1. InAlN2 (indium aluminum nitride) (P3m1, no. 156), +2.25% uniaxial strain along [1-100], other dimensions held: GLLB-SC hole mass (harmonic mean over directions) 0.562 m_e
2. PbS (lead sulfide), two-dimensional crystal: DFT (r2SCAN) hole mass (harmonic mean over directions) 0.193 m_e